Within transition-state theory on rev-vdW-DF2//r2SCAN+rVV10, the reaction HfCl4 → HfCl3* + Cl* at a full inhibitor layer of 3-hexyne (bound by hexyne → C6H9* + ½ H2; 3.3 per nm²), less one molecule per cell, on clean (110) facet of Mo (lateral cell area 1.54 nm², under 10 Pa of gas) (remark: not checked against measurements; from a constrained structure, not a true saddle; the rate leaves out the wait in a deeper state, so may be far too fast; the top may be a constrained point on the way into the layer; with estimated vibrations) is found to have an Arrhenius Ea of the reaction from the adsorbed state at 250 °C of 0.36 eV, a log10 k_fwd (k_fwd in s⁻¹, adsorbed reactant) at 250 °C of 9.4, a lg(k_rev/s⁻¹), T = 250 °C of -2.7 and a log10 of the reactive uptake coefficient at 250 °C of -3.9.

Within rev-vdW-DF2, the reaction TiH(NH)F* → TiHF* + NH* on N/Ti-terminated TiN(100) (remark: this method puts whole depositions too far uphill) is found to have a reaction energy at infinite separation of the adsorbed species of 2.17 eV.

the reaction Ge(SH)(g) → Ge(g) + SH(g) was studied in B2GP-PLYP-D3(BJ)//ωB97X-D3(BJ) (remark: not checked against measurements; an atom's spin-orbit lowering may be too small), where its bond cleavage energy at 0 K equals 3.32 eV.

Within RPBE ΔSCF on r2SCAN+rVV10 geometries, a C atom (in C6H6Mo; bonded to H, 2 C and Mo; one of 6 alike) of reacted Mo(C6H6)2 (split into C6H6Mo (on O and Ru) and C6H6 (with no bond to the surface)) on Ru(0001), with a quarter layer of O in hcp hollows (2×2) (coverage 0.99 per nm²) (remark: not checked against measurements; other products may be lower) is found to have a core-level C 1s binding-energy shift (relative to C bonded to H, 2 C and Mo in gaseous Mo(C6H6)2, after adding the adsorbate-free surface's work function) of -0.33 eV.

(La_Hf, V_O) defect pair at the 180° domain wall parallel to (100) in the polar orthorhombic Pca2₁ phase of HfO2 (same tetragonal distortion in both domains, no polar-layer offset, q = +1, complex at nonpolar parent coordinates (0.5, 0, 0.5) and (0.25, -0.25, 0.25), 3-coordinate O site, 51 Å² of DW per complex, DW motion without O leaving its cation tetrahedron) was studied in r2SCAN on r2SCAN+rVV10 geometries (remark: not checked against measurements; depends on the cell's width), where its barrier to domain-wall motion in the defect-free reference, same wall area equals 0.321 eV.

A Ga atom (bonded to 4 O at 1.81 to 1.88 Å) (the 2nd highest in coupling of 4 such) in amorphous InGaZnO4 of low density (5.24 g/cm³) (defect-free, quenched sample 3) was studied in HSE06 on r2SCAN geometries (remark: such values missed their lab check; a learned potential made the glass), where its quadrupole interaction constant C_Q of the ⁷¹Ga nucleus equals -9.0 MHz.

C substituting for P in zinc-blende BP (-1 charge state, 1 × 10²⁰ defects per cm³, excluding phonon scattering by free carriers) was studied in PBEsol (partly with r2SCAN force constants) + T-matrix and Boltzmann transport (remark: the same calculation in r2SCAN missed its lab check on dopants that give free carriers; from a small supercell, whose images affect the defect strongly), where its κ_lat at 300 K with the defects modeled as pure mass disorder equals 381 W/(m·K) and its lattice thermal conductivity κL at 300 K including only the force-constant perturbation of the defect equals 439 W/(m·K).

Within r2SCAN+rVV10//rev-vdW-DF2, the reaction RhCl(PF3)2(g) + 1/3 Al(CH3)3(g) → Rh(s) + 1/3 AlCl3(g) + 2 PF3(g) + 1/2 C2H6(g) (remark: this method missed its lab check, putting depositions too far uphill) is found to have a ΔEel for the reaction of -1.01 eV, a reaction free energy at 200 °C with each gas at 1 bar of -1.99 eV, a reaction free energy at 300 °C with each gas at 1 bar of -2.18 eV and a reaction free energy at 400 °C with each gas at 1 bar of -2.36 eV.